{"compound": "hexagonal ordered AlSe0.5S0.5", "space_group": "No. 187", "method": "PBE+D3", "lowest optical phonon frequency at Γ (imaginary shown as negative) [cm-1]": 23.89}
{"compound": "tetragonal Ba2 Cl4 Cu1 I2", "space_group": "No. 139", "method": "MACE-MPA-0 (machine-learned potential)", "lowest optical phonon frequency at Γ (imaginary shown as negative) [cm-1]": -29.77}
{"compound": "KCrO2", "space_group": "R-3m", "method": "PBEsol", "remark": "not the ground state", "lowest optical phonon frequency at Γ (imaginary shown as negative) [cm-1]": 138.3}
{"compound": "tetragonal Ga1 N8 Sc5 Y2", "space_group": "No. 123", "system": "under biaxial strain of +2% in the (001) plane, other dimensions fixed", "method": "PBEsol", "lowest optical phonon frequency at Γ (imaginary shown as negative) [cm-1]": -173.4}
{"compound": "tetragonal In2 N1 P1", "space_group": "No. 115", "method": "PBEsol+D3(BJ)-ATM", "lowest optical phonon frequency at Γ (imaginary shown as negative) [cm-1]": 83.41}
{"compound": "tetragonal PbTiO3", "space_group": "P4mm", "method": "PBEsol", "lowest optical phonon frequency at Γ (imaginary shown as negative) [cm-1]": 89.31, "direction-averaged optical dielectric constant": 7.186, "measured": "electronic permittivity 7 (300 K)"}
{"compound": "monoclinic Al1 Ga1 N1 P1", "space_group": "No. 6", "system": "+0.75% [001]/[100] shear strain", "method": "PET-OMat-S (machine-learned potential)", "lowest optical phonon frequency at Γ (imaginary shown as negative) [cm-1]": 57.44}
{"compound": "2H-Si0.5Ge0.5", "method": "revPBE", "lowest optical phonon frequency at Γ (imaginary shown as negative) [cm-1]": 74.77}
{"compound": "Ba2SnTiO6", "space_group": "Fm-3m", "system": "-2% biaxial strain in the (001) plane", "method": "rigid-ion Morse (force field)", "lowest optical phonon frequency at Γ (imaginary shown as negative) [cm-1]": 125.5}
{"compound": "BiSbSe3", "space_group": "R3m", "method": "PBE+D3(BJ)", "lowest optical phonon frequency at Γ (imaginary shown as negative) [cm-1]": 48.03}
{"compound": "rhombohedral ordered Hg0.5Zn0.5S", "space_group": "No. 160", "method": "Stillinger-Weber (force field)", "lowest optical phonon frequency at Γ (imaginary shown as negative) [cm-1]": 74.73}
{"compound": "trigonal tellurium", "system": "(0001) plane strained biaxially by -1%", "method": "PBE", "lowest optical phonon frequency at Γ (imaginary shown as negative) [cm-1]": 80.89}